## rhombohedral Au6AgSn8 in R-3, substitutional indium impurity at the tin site (6-fold site), 1 out of 16
SCAN results
electronic density of states near the Fermi level (within about 0.4 eV): 0.380 states/eV per atom

## tetragonal FeCoSn4 in I422, (100) face, 9.5 Å slab
HSE06 results
remark: doubtful: the cells may be in different spin or electronic states, so their differences needn't come from the stated change
net magnetic moment μ: 0.7 μ_B/atom

## orthorhombic ZrMoSi in Pnma
rSCAN results
electronic density of states near the Fermi level (within about 0.4 eV): 0.435 states/eV per atom

## cubic MgScAu2 in Fm-3m, neutral magnesium antisite on the gold site, 64-atom supercell, referenced to the pure elements
r²SCAN+SOC results
remark: doubtful: it includes the strain energy of another functional's geometry
formation energy: 1.1 eV

## orthorhombic NbRh5 in Cmmm, (100) face, 5.7 Å slab
HISS results
electronic density of states near the Fermi level (within about 0.2 eV): 0.987 states/eV per atom

## ZnC in P63/mmc
r2SCAN results
electronic density of states near the Fermi level (within about 0.4 eV): 0.136 states/eV per atom

## rhombohedral MgB2GeO6 in R-3, substitutional antimony impurity at the magnesium site, dopant: Sb, 25%
r2SCAN results
length of lattice vector a: 4.646 Å
c-axis lattice parameter: 14.86 Å
average nearest-neighbor distance at the 6-coordinate dopant site: 2.274 Å
relative change in volume per atom: 6.470 %

## Zr2ZnIn in I4/mmm, (100) surface, 8.7 Å film
PBEsol results
electronic density of states near the Fermi level (within about 0.2 eV): 0.910 states/eV per atom

## rhombohedral Y5Zr3N8 in R-3m
HISS results
electronic density of states near the Fermi level (within about 0.4 eV): 0.179 states/eV per atom

## TaMoS4 in Pmma, sheet, 1 layer
HSE06+D3(BJ) results
electronic density of states near the Fermi level (within about 0.2 eV): 0.264 states/eV per atom

## tetragonal LiCuIn2S4 in I-4, neutral missing lithium atom, 40-atom supercell, referenced to the pure elements
r²SCAN+SOC results
remark: doubtful: it includes the strain energy of another functional's geometry
formation energy: 3.2 eV

## WCl2Br2 in Immm, neutral Br vacancy (site 1 of 2), 30-atom cell
rev-vdW-DF2 results
remark: doubtful
total spin magnetic moment of the cell: 0.185 μB
largest atomic spin magnetic moment: 0.022 μB

## Sc4As3Se in Cmmm, S substituting for Se, 1 in 4
HSE06 results
substitution energy E_sub: -0.3 eV

## Mg4TeSeCl4 in C2/m
rev-vdW-DF2 results
incompressibility: 28 GPa

## trigonal CdGeTeO6 in P312
MACE-MPA-0 (machine-learned potential) results
formation energy: -1.5 eV atom⁻¹

## Ca3Pd2Au in P4/mmm, (110) surface, 9.9 Å film
HSE12 results
remark: doubtful: it includes the strain energy of another functional's geometry
surface energy σ: 0.7 J m⁻²

## trigonal Li2TiN2 in P-3m1, neutral hydrogen interstitial, 45-atom supercell, referenced to the pure elements
HSE06 results
remark: doubtful: it includes the strain energy of another functional's geometry
formation energy: 2.5 eV

## hexagonal Zr6AlAs2 in P-62m
r2SCAN results
V/N: 20 Å3/atom

## orthorhombic Ag2BiInS4 in Pmn21, substitutional mercury impurity at the indium site, 1 out of 4
PBEsol results
substitution energy E_sub: 1.6 eV

## hexagonal ordered Ti5Ge1.5Si1.5 in P-62m, substitutional nickel impurity at the silicon site, 1 out of 6
HISS results
electronic density of states near the Fermi level (within about 0.4 eV): 0.417 states/eV per atom

## Mg2LaAu4Zn in R-3m, (11-20) surface, 11.3 Å film
HSE06 results
remark: doubtful
electronic density of states near the Fermi level (within about 0.2 eV): 0.480 states/eV per atom

## MnTeMoO6, neutral Mo vacancy in a sheet, 36-atom cell
r2SCAN results
remark: doubtful
electron affinity (EA): 5.3 eV

## monoclinic BaMnGa2Ge in P2/m, substitutional lead impurity at the germanium site, 1 out of 6
PBEsol results
electronic density of states near the Fermi level (within about 0.4 eV): 0.388 states/eV per atom
spin polarisation near the Fermi level: 4.35 %
total spin magnetic moment of the cell: 1.193 μB
largest atomic spin magnetic moment: 0.744 μB

## tetragonal ordered Mg0.4Zn0.6S in I-4m2, (100) face, 7.7 Å slab
PBEsol results
surface energy σ: 0.6 J m⁻²